Formula	Space group	System	Functional	Remark	Result
polar orthorhombic HfO$_2$ with Ti substituting for 12.5% of the cations	-	ε = -2% (biaxial), (001) film, Hf$_{28}$Ti$_4$O$_{64}$ SQS supercell, uniform P reversal along the tetragonal-mediated path	HSE06 on r2SCAN+rVV10 geometries	the tetragonal structure is distorted	calculated E$_{gap}$ (at the transition state) 4.71 eV
hexagonal La2O3	P-3m1	vacancy of La next to interstitial H, charge -2, C1 but nearly Cs symmetry, local vibrational mode: the 2nd highest of 3, a bend or wag of H across its bond to O	r²SCAN	-	¹⁶O → ¹⁸O isotope shift of the harmonic frequency for an O atom 0.97 Å from the defect H atom -1.7 1/cm